When Zr2CoNi (space group Amm2) is calculated with GGA-PBEsol, the volume is 15.9 Å³ per atom.
When La3Mg4Y (space group P4/mmm) is calculated with SevenNet-l3i5 (machine-learned potential), the elastic constant C44 is 20.57 GPa and the Poisson's ratio (Hill average) is 0.376.
We ran HSE06+BSE on CaTlO6I (space group P312) (on the lattice of BaTlO6I) and found that its binding energy of the lowest direct exciton is 0.741 eV.
We ran r²SCAN on MgZr4N5 (space group Immm) and found that its volume is 11.8 Å³ per atom.
When ReFe (space group Pmma) is calculated with mBEEF (remark: doubtful: it includes the strain energy of another functional's geometry), the formation energy is 0.15 eV per atom.
When ZrVI6 (space group P-31m) is calculated with rev-vdW-DF2, the net magnetic moment is 0.35 μB per atom.
When DyInSe2 (space group R-3m) is calculated with PBEsol+SOC, the net magnetic moment is 1.18 μB per atom.
When C12H7NO3 (space group P-1) (at 2 GPa) is calculated with HSE06+D3, the lattice constant a is 6.616 Å, the lattice constant b is 6.642 Å, the lattice constant c is 10.22 Å, the density is 1.730 g/cm³, the mean distance to the nearest neighbour is 1.176 Å and the shortest distance from C to its first shell of neighbours is 1.077 Å.
When CZGeS (space group Ama2) (-1% (001) biaxial strain) is calculated with GGA-PBEsol, the computed band gap is 0.29 eV. As measured, unstrained Cu2ZnGeS4 (orthorhombic, Pmn21) has a band gap of 2.1 eV.
We ran r²SCAN on Na6CdSn2 (space group C2/m) and found that its lattice constant a is 10.25 Å, its lattice constant b is 5.458 Å, its lattice constant c is 9.351 Å, its density is 3.116 g/cm³, its mean distance to the nearest neighbour is 3.041 Å and its β of the conventional cell is 96.63 °.
We ran r²SCAN on Li2Sn2Se3 (space group C2/m) and found that its volume is 24.8 Å³ per atom.
We ran DFT-LDA on RuCo2NiAl2 (space group P3m1) (at 7.5 GPa) and found that its density of states within about 0.2 eV of the Fermi level is 1.056 states/eV per atom, its spin polarisation near the Fermi level is 6.77 % and its largest spin moment on one atom is 0.233 μB.